r²SCAN gives the recoil ejection of Br from the surface of initially clean asymmetric-dimer Ge(100)-p(2×2) with HBr added to a coverage of 3.1 × 10¹⁴ cm⁻² (kick along the outward normal to the Br atom, which has 1 Br-Ge bond to the surface and is outermost, 1.28 nm² cell at 0 K) a Br–Ge distance (bond to the surface, before recoil) of 2.34 Å and a Bader effective charge of the struck bromine atom before momentum transfer of -0.45 e.